First-principles data

InGaZnO₄ (P2/m, monoclinic), nitrogen atom occupying an oxygen lattice site (NO), chemically ordered cations, lowest-energy relaxed structure in each charge state | hybrid DFT (HSE06) (remark: the supercell may bias an open shell's anisotropy; not checked against measurements) | transition level above the valence band top at a hydrostatic volume change of -1.5% (0/-1): 2.134 eV | transition level above the valence band top at a hydrostatic volume change of +1.5% (0/-1): 2.175 eV | transition level above the valence band top at -2% biaxial strain in the (001) plane (0/-1): 2.284 eV | transition level above the valence band top at +2% biaxial strain in the (001) plane (0/-1): 1.990 eV | transition level above the valence band top at -1% strain under uniaxial stress along [100] (0/-1): 2.180 eV | transition level above the valence band top at +1% strain under uniaxial stress along [100] (0/-1): 2.131 eV
methyl-functionalized amorphous SiO₂ (model of SiOCH) with 2.8 Si-CH₃/nm² and 1.4 OH/nm², tetrakis(ethylmethylamido)hafnium adsorbed, surface cell area 1.45 nm² | optB88-vdW//r2SCAN+rVV10 (remark: not checked against measurements; one patch of a glass that a learned potential made; the slab may have a lower form) | molecular adsorption energy (negative if bound): -1.39 eV